First-principles data

## isolated slab with 8 metal-atom layers built from bulk ferroelectric Pca21 HfO2 in the (011) orientation, c as the polar axis, negative surface decorated with H⁺ and positive surface with OH⁻, 3 of each per 1×2 cell of area 74 Å²
LDA on r²SCAN+rVV10 geometries results
remark: not checked against measurements
energy of the crystal that it was cut from relative to the bulk monoclinic (P21/c) phase: 48.6 meV per cation